Calculated properties

formula  case  functional  remark  isotropic ³¹P hyperfine coupling constant [MHz]  axial hyperfine parameter b of phosphorus-31 (with A∥ = a + 2b) [MHz]
beta-trisilicon tetranitride  phosphorus on the nitrogen site, charge -1, spin 1/2, on the N site with 3 Si at a mean 1.74 Å, about C1 symmetry, nucleus: P with 3 Si at 2.08 to 2.18 Å, part of the defect, 2.18 Å from the atom with the most spin  DD-PBE0 on HSE06 geometries  this charge is never the stable one; the isotropic part lacks core polarization  17.9  2.22